Zr₃W₃Zn₄ (Amm2, #38) was studied in PBE, where its formation energy equals 0.14 eV/atom.

Within AM05, Li₂BiH₅ (I4/m, #87) is found to have a formation energy of 0.15 eV/atom.